First-principles data

| Formula | System | Functional | Remark | Switching barrier [meV per formula unit] |
|---|---|---|---|---|
| polar orthorhombic (Pca21) Hf0.75Zr0.25O2 with uncompensated vacancies on 1.56% of the O sites | stress-free, one quasi-random Hf24Zr8O63 cell, lowest unconstrained path found for polarization reversal in 32 formula units | HSE06 on r2SCAN+rVV10 geometries | not checked against measurements; a path that begins at a vacancy wasn't tried | 69.0 |
| zinc- and silicon-codoped wurtzite GaN, with 12.5% and 12.5% of cation sites occupied, respectively | zero stress, one Ga36Zn6Si6N48 SQS supercell, coherent switching path through the planar layered-hexagonal structure | HSE06 on r2SCAN+rVV10 geometries | not checked against measurements | 465.3 |
| calcium- and titanium-codoped wurtzite AlN, with 16.7% and 16.7% of cation sites occupied, respectively | fully relaxed, one Al32Ca8Ti8N48 SQS, lowest unconstrained polarization switching pathway found for 48 f.u. | HSE06 on r2SCAN+rVV10 geometries | not checked against measurements | 59.2 |
| wurtzite Al0.75Sc0.25N with Ge on 6.25% of the cation sites and compensating vacancies on 2.08% of the cation sites | stress-free, one quasi-random Al32Sc12Ge3N48 cell, lowest unconstrained path found for polarization reversal in 48 formula units | r2SCAN+rVV10 | not checked against measurements | 72.1 |